Formula  System  Method  Remark  Result
(10-10) surface of AlN with one NH2 group bound to each outermost aluminum atom and one hydrogen atom to each outermost nitrogen atom  Si atom (bonded to 4 Cl, and to 2 N of the surface) of intact adsorbed SiCl4, adsorbate coverage of 1.08 per nm²  HSE06 ΔSCF on r²SCAN+rVV10 geometries  not checked against measurements  core-level Si 2p3/2 binding-energy shift (relative to Si bonded to 4 Cl in gaseous SiCl4) -3.47 eV
α-quartz SiO2  pair made of Sn at the Si position and the Li interstitial, most stable configuration of each charge state  DFT-HSE06  the supercell may bias an open shell's anisotropy; not checked against measurements  slope of the formation energy with tensile biaxial strain in the (001) plane (charge 0) -156 meV/%; slope of the formation energy with tensile strain under uniaxial stress along [100] (charge 0, minimum over orientations) -110 meV/%; slope of the formation energy with tensile strain under uniaxial stress along [100] (charge 0, maximum over orientations) -38 meV/%
the gas-phase protolysis Sn(CH3O)Cl3 + CH3OH → Sn(CH3O)2Cl2 + HCl  -  ωB97M-V//ωB97X-D3(BJ)  -  reaction enthalpy at 298 K 53.5 kJ/mol; Gibbs energy of reaction at 100 °C and 1 bar 62.5 kJ/mol; Gibbs energy of reaction at 200 °C and 1 bar 65.2 kJ/mol; Gibbs energy of reaction at 300 °C and 1 bar 67.9 kJ/mol; Gibbs energy of reaction at 400 °C and 1 bar 70.5 kJ/mol
the reaction CH2NH* → CHNH* + H* on Al/Cu-terminated θ-CuAl2(101)  -  RPBE//rev-vdW-DF2  not checked against measurements  reaction energy (each species adsorbed separately) 0.40 eV